Simulation summary

Q: What does r²SCAN on HSE06 geometries give for Ir at the In position in bixbyite In₂O₃ (Ia3̄, No. 206) (charge +2, spin 1, on the In site with 6 O at a mean 2.18 Å, about Ci symmetry, nucleus: In with 6 O at 2.12 to 2.28 Å, 3.37 Å from the atom with the most spin, mean of 2 alike) (remark: the isotropic part lacks core polarization)?
A: The isotropic part of the ¹¹⁵In hyperfine interaction is -16.0 MHz and the axial hyperfine parameter b for indium-115 (with A∥ = a + 2b) is 0.35 MHz.

Task: estimate the PBEsol on HSE06 geometries result for the H interstitial next to the In vacancy in InP (charge -1, spin 1/2, about Cs symmetry, nucleus: In with 4 P at 2.54 to 2.57 Å, 2.56 Å from the atom with the most spin, mean of 2 alike) (remark: the isotropic part lacks core polarization).
Answer: isotropic part of the ¹¹⁵In hyperfine interaction -67.5 MHz and axial hyperfine parameter b for indium-115 (with A∥ = a + 2b) -1.66 MHz